First-principles data

| crystal | method | work of separation [J/m²] | shortest distance across [Å] | interface dipole [eV] |
|---|---|---|---|---|
| niobium pentoxide (100) on top of silver aluminum telluride (101) | r²SCAN+rVV10 | 0.595 | 1.73 | -0.530 |